Calculated properties

At the PBEsol on r2SCAN geometries level, Ga at an Cu site in a-Cu$_{50}$Zr$_{50}$ (mean over sites) (remark: the same calculation in r2SCAN missed its lab check; a learned potential made the glass; some hops end in hardly any well; only 1 site gave a value; sites were chosen for an easy hop of the host's atom) shows an activation energy of the vacancy hop relative to Cu's own (barrier difference less binding) of -0.24 eV.